Compound	Space group	System	Theory	Remark	Result
ZB GaAs	-	tantalum interstitial, most stable configuration of each charge state	DFT-HSE06	-	isotropic principal value of the elastic dipole (positive if it expands the crystal) (charge +2, Fermi level at the valence band top) 7.5 eV
rock-salt TaC	-	niobium atom occupying a tantalum lattice site	DFT-r2SCAN	not checked against measurements	isotropic principal value of the elastic dipole (positive if it expands the crystal) 0.7 eV
ferrite (Fe)	-	substitutional scandium	RPBE	this method missed its lab check	isotropic principal value of the elastic dipole (positive if it expands the crystal) 8.8 eV
zinc-blende ZnSe	-	cobalt atom occupying a zinc lattice site, most stable configuration of each charge state	DFT-HSE06	not checked against measurements	isotropic principal value of the elastic dipole (positive if it expands the crystal) (charge 0) -0.4 eV
zinc-blende AlAs	F-43m	copper atom occupying an aluminum lattice site, most stable configuration of each charge state	DD-r²SCAN	not checked against measurements	isotropic principal value of the elastic dipole (positive if it expands the crystal) (charge -2, Fermi level at the valence band top) -0.8 eV
zinc-blende InP	-	rhenium atom occupying an indium lattice site, most stable configuration of each charge state	DD-r²SCAN	-	isotropic principal value of the elastic dipole (positive if it expands the crystal) (charge +1, Fermi level at the valence band top) -5.1 eV